Calculated properties

1. In₂Al₅GeSb₆ (space group P1), mid pair: vdW-DF2 (remark: doubtful: it includes the strain energy of another functional's geometry) pair interaction energy (negative = attractive) 0.165 eV